Q: What does r²SCAN give for the Ba-Sr-Al compound BaSr<sub>2</sub>Al<sub>5</sub> (P6<sub>3</sub>/mmc, No. 194)?
A: The elastic constant (C11) is 84.5 GPa, the elastic constant (C12) is 18.7 GPa, the elastic constant (C13) is 22.3 GPa, the elastic constant (C33) is 76.5 GPa and the elastic constant (C44) is 27.7 GPa.

Task: estimate the r2SCAN+U+rVV10 result for CsWOBr<sub>4</sub> (C2, No. 5).
Answer: largest spin moment within a sphere 0.35 μB

Q: What does r²SCAN give for the V-Mn-Pd compound V<sub>2</sub>MnPd<sub>6</sub> (C2/m, No. 12)?
A: The computed band gap is 0.00 eV.

Q: What does r²SCAN give for NdFe4B4 (P42/n)?
A: The mean Bader charge (Nd) is 1.61 e, the mean Bader charge (Fe) is 0.28 e and the mean Bader charge (B) is -0.68 e.

Q: What does r²SCAN give for the Au-Ga-Sn compound Au<sub>8</sub>Ga<sub>2</sub>Sn (C2/m, No. 12)?
A: The absorption of a small sphere in water (400 to 700 nm) is 18 μm²/μm³ and the absorption of a small sphere in water (700 to 1350 nm) is 2.7 μm²/μm³.

Task: estimate the r2SCAN+rVV10 result for SrCuInTe<sub>3</sub> (strontium copper indium telluride) (P2<sub>1</sub>/m, No. 11).
Answer: elastic constant (C11) 49.9 GPa, elastic constant (C12) 26.5 GPa, elastic constant (C13) 31.2 GPa, elastic constant (C22) 78.3 GPa, elastic constant (C23) 24.8 GPa and elastic constant (C33) 73.0 GPa

Q: What does r²SCAN give for RhPtP (rhodium platinum phosphide) (Pcca, No. 54)?
A: The plasma frequency is 4.65 eV, the rms Fermi velocity is 5.54 ×10⁵ m/s, the resistivity times mean free path is 14.4 ×10⁻¹⁶ Ω m², the lowest plasma frequency is 4.26 eV, the highest plasma frequency is 5.33 eV and the resistivity times mean free path along best axis is 9.58 ×10⁻¹⁶ Ω m².

Q: What does r2SCAN+U give for K2NiPd2O6 (C2/m)?
A: The gap slope with pressure is 18.7 meV/GPa, the computed gap slope with log volume is -1.72 eV, the computed least direct gap slope with log volume is -1.90 eV, the log moment slope with log volume is -0.02 and the hydrostatic bulk modulus is 92.2 GPa.

Q: What does r²SCAN give for K<sub>3</sub>AgO<sub>2</sub> (potassium silver oxide) (Ibam, No. 72)?
A: The computed band gap is 2.24 eV.

Q: What does r²SCAN give for the Sr-Cu-In compound SrCu<sub>2</sub>In<sub>3</sub> (P6/mmm, No. 191)?
A: The mean Bader charge (Sr) is 1.37 e, the mean Bader charge (Cu) is -0.37 e and the mean Bader charge (In) is -0.21 e.

Q: What does r2SCAN+rVV10 give for CrO3 (Amm2)?
A: The nearest neighbours (Cr–O) is 1.57 Å.

Q: What does r²SCAN give for Sr<sub>2</sub>InIO<sub>6</sub> (C2/m, No. 12)?
A: The mean Bader charge (Sr) is 1.64 e, the mean Bader charge (In) is 1.95 e, the mean Bader charge (I) is 2.59 e and the mean Bader charge (O) is -1.30 e.

Q: What does r²SCAN give for TiVSnC (titanium vanadium tin carbide) (P-3m1, No. 164)?
A: The plasma frequency is 3.99 eV, the rms Fermi velocity is 4.36 ×10⁵ m/s, the resistivity times mean free path is 14.2 ×10⁻¹⁶ Ω m², the lowest plasma frequency is 1.92 eV, the highest plasma frequency is 4.69 eV and the resistivity times mean free path along best axis is 10.4 ×10⁻¹⁶ Ω m².

Q: What does r²SCAN give for the Zr-Cu-Zn compound ZrCu<sub>6</sub>Zn<sub>6</sub> (Immm, No. 71) (remark: metallic, and in good metals electrons carry most of the heat)?
A: The bulk over shear modulus is 2.70, the longitudinal sound speed is 4.84 km/s, the transverse sound speed is 2.41 km/s, the mean sound speed is 2.71 km/s, the Debye temperature is 339 K and the minimum lattice thermal conductivity is 0.95 W/(m K).

Task: estimate the r²SCAN result for the La-Ir-In compound La<sub>2</sub>Ir<sub>2</sub>In<sub>3</sub> (C2/m, No. 12).
Answer: volume 23.5 Å³/atom

Q: What does r²SCAN give for Ce2Si7 (Cmmm)?
A: The unscreened plasma energy of free electrons is 3.97 eV, the least unscreened plasma energy over polarisations is 3.62 eV, the lowest plasmon is 16.42 eV, the plasmonic quality −ε1/ε2 at 633 nm is 0.17, the sunlight absorbed by an opaque piece is 33 % and the daylight through a 10 nm film is 12 %.